[r²SCAN] monoclinic tantalum niobium oxide (TaNbO₅) in P2/m, no. 10, +0.75% shear strain between [001] and [010] (remark: doubtful: the cells may differ in a second way, such as a distortion that only some of them made, so their differences needn't come from the stated change): computed bandgap energy = 2.27 eV
[GGA-PBE] T′-praseodymium cuprate in I4/mmm, no. 139, +0.5% biaxial strain in the (001) plane: computed bandgap energy = 0.00 eV
[HSE06@PBE] orthorhombic magnesium cadmium mercury selenide (Mg₂Cd₃Hg₃Se₈) in P222, no. 16: computed bandgap energy = 1.24 eV
[revTPSS] monoclinic tantalum niobium nitride (TaNb₄N₅) in C2/m, no. 12: computed bandgap energy = 0.00 eV
[HSE06@PBE] monoclinic HfGeSiO₆ in P2, no. 3: computed bandgap energy = 6.14 eV
[HSE06@PBE] defect chalcopyrite ZnGa2S4 in I-4: computed bandgap energy = 3.47 eV
[GW (G0W0 from PBE)] Mg3S2Se in P-3m1, -2% biaxial strain in the (11-20) plane: computed bandgap energy = 3.17 eV
[vdW-DF-cx] monoclinic silica in Cc, no. 9: computed bandgap energy = 5.67 eV [measured: SiO2 (phase not stated): band gap 8.8 eV]
[GW (G0W0 from PBE)] trigonal Mo₂S₂SeTe in P3m1, no. 156, +1% uniaxial strain along [0001] (remark: doubtful): computed bandgap energy = 0.80 eV
[GLLB-SC] Y2S3, sheet: computed bandgap energy = 4.64 eV
[rev-vdW-DF2] hafnium molybdenum sulfide (HfMoS₄), two-dimensional crystal: computed bandgap energy = 0.00 eV
[r²SCAN] rhombohedral BaTiO3 in R3m: computed bandgap energy = 2.74 eV [measured: BaTiO3 (perovskite): band gap 3.2 eV (approximate, undoped)]
[HSE06@PBE] orthorhombic lead aluminum hafnium oxide (PbAl₂HfO₆) in Imm2, no. 44: computed bandgap energy = 4.52 eV
[HSE] antimony telluride, two-dimensional crystal: computed bandgap energy = 1.04 eV
[GGA-PBE] tetragonal hafnium titanate in I4₁/amd, no. 141: computed bandgap energy = 3.66 eV [measured: HfTiO4 (orthorhombic, Pbcn): optical gap 3.42 eV (film, annealed, indirect allowed transition, XPS Hf:Ti 0.38:0.62, optical absorption)]
[DFT-LDA] orthorhombic Ni₅Al₃ intermetallic in Cmmm, no. 65, -3% biaxial strain in the (001) plane, other dimensions held: computed bandgap energy = 0.00 eV